Formula & Symmetry & System & Method & Theoretical band gap [eV] \\
\hline
GaZn$_{3}$Au$_{4}$Ca$_{2}$ & P-4m2, #115 & - & vdW-DF-C09 & 0.00 \\
C$_{9}$H$_{5}$N & P-1, #2 & at 3 GPa & B3LYP & 4.15 \\